First-principles data

With DFT-r2SCAN, we obtain for a WMoI₄(311) slab (No. 36) (remark: may be polar) a surface energy per unit area of 0.1 J m-2.
With DFT-PBEsol, we obtain for Zr₄MoSi₃ (No. 140) a formation energy from the elements of -0.9 eV per atom.
With r²SCAN+rVV10, we obtain for Rb₂PrInCl₆ (No. 14) a shear modulus of elasticity of 5 GPa and a Young's modulus of 14 GPa.
With DFT-r2SCAN, we obtain for a Cs₂PbGe(001) slab (No. 112) an E_vac − E_VBM of 2.2 eV.
With linear response in r²SCAN, we obtain for Ti₅NbC₆ (No. 12) an EPC constant λ of 0.33.
Calculations on MnV₃Cl₈ (No. 164) (temperature: 300) with Boltzmann equation in r²SCAN+U+rVV10 yield a mean fractional linewidth ⟨Γ/ω⟩ at T = 300 K from the r2SCAN+U phonon Boltzmann equation of 1.50 % and a wave-like tunneling fraction of the lattice thermal conductivity at 300 K from the Boltzmann transport equation with r2SCAN+U of 2.00 %.
With DFT-r2SCAN, we obtain for Pd₇Ga₂O₁₀ (No. 12) a mean atomic volume of 12 Å3/atom.
Calculations on the (100) surface of Sb4O4BrF3 (P21/m) with r²SCAN+rVV10 yield a surface energy per unit area of 0.3 J m-2.
Calculations on Cu₃O (No. 134) with DFT-HSE06 yield a calculated lowest direct bandgap of 1.38 eV.
Calculations on MgTi₂O₄ (No. 160) (wavelength: 555, thickness: 200) with r²SCAN, from the optical spectrum yield an intraband plasma energy ħω_p of 0.93 eV.
Calculations on Ti₄SiN₂ (No. 63) with DFT-r2SCAN yield a formation energy from the elements of -1.4 eV per atom.
With a symmetry test for piezoelectricity, we obtain for LiH (No. 194) a max. k_t² of 0.0 %, a largest d33 over all crystal orientations of 0.0 pC/N, an absolute value of the piezoelectric charge constant d33 along the c axis of 0.0 pC/N, a maximum longitudinal piezoelectric stress coefficient of 0.00 C/m², a maximum e31,f of 0.00 C/m² and a largest g33 over all crystal orientations of 0.0 mV m/N.
With r²SCAN, for the best-conducting or the mean polarisation, we obtain for SmAl₂C₂ (No. 62) (remark: above a zero of ε1 at 1.55 eV that is too damped to count) an energy of the lowest-lying plasmon mode for the most conducting or the mean polarization of 17.74 eV.
Calculations on La4Se4I (I4/m) with DFT-r2SCAN yield a crystal density of 5.66 g/cm^3, an E_hull (compound itself excluded from the hull) of 68 meV/atom, a cohesive energy (E_coh) of 5.14 eV per atom and a DOS(EF) of 0.44 per eV per atom.
With r²SCAN+rVV10, we obtain for the (102) surface of KAuH3 (P4/mbm) a surface energy per unit area of 0.3 J m-2.
Calculations on KCaVO₄ (No. 63) with DFT-HSE06 yield a calculated energy gap of 5.4 eV.
Calculations on GeP₃ (No. 166) with r²SCAN+rVV10 yield a shear modulus of elasticity of 41 GPa and a Young's modulus of 99 GPa.
With r²SCAN+U, we obtain for ThHfV₂O₉ (No. 36) a mean atomic volume of 16 Å3/atom.
Calculations on Lu₂ZnS₄ (No. 156) (gap: HSE06, wavelength: 589, thickness: 500) with r²SCAN+rVV10 yield a calculated Kane energy at the minimum direct band gap of 0.35 eV.
With DFT-r2SCAN, we obtain for Mo6ReIr (Pm-3) an incompressibility of 299 GPa.
Calculations on ZnSiSb₂ (No. 122) with r²SCANh yield a high-frequency dielectric constant of 12.95, a min. optical phonon freq. (Γ point) of 62 cm^-1 and a highest zone-centre phonon wavenumber with the longitudinal-optical (LO) correction of 352 cm^-1.
With vdW-DF3-opt2, we obtain for CaNd₂Te₈Se₂ (No. 115) a formation energy from the elements of -0.9 eV per atom.
With r²SCAN+rVV10, we obtain for the (10-12) surface of Ni4B9N9Br8 (P3m1) (remark: may be polar) a surface energy per unit area of 1.4 J m-2.
With DFT-r2SCAN, we obtain for an YbCu₂Al(101̄3) slab (No. 194) a surface energy per unit area of 1.2 J m-2.
With r²SCAN+rVV10, we obtain for orthorhombic InS (No. 58) an incompressibility of 35 GPa.
Calculations on a Sc₂B₃O(0001) slab (No. 166) with DFT-r2SCAN yield a work function Φ of 5.6 eV.
With DFT-r2SCAN, we obtain for LuPtSn (No. 189) an incompressibility of 126 GPa.
With r²SCAN+U, we obtain for Ir2WO6 (P-31m) a mean atomic volume of 11 Å3/atom.
With r²SCAN+rVV10, from the optical spectrum, we obtain for PbLuMn₂Te₈ (No. 38) an intraband plasma energy ħω_p of 5.02 eV.
Calculations on HgGa₄P₄Se (No. 160) with DFT-r2SCAN yield a crystal density of 5.22 g/cm^3, an E_hull (compound itself excluded from the hull) of 29 meV/atom and a cohesive energy (E_coh) of 3.23 eV per atom.
Calculations on BeAs₂ (No. 15) with DFT-r2SCAN yield a formation energy from the elements of -0.2 eV per atom.
With a thermal average over PBEsol's bands (fitted to HSE06's, with spin-orbit coupling), we obtain for chalcopyrite InGaP2 (I-42d) (carriers: holes) a hole conductivity effective mass (HSE06 bands) of 0.538 mₑ.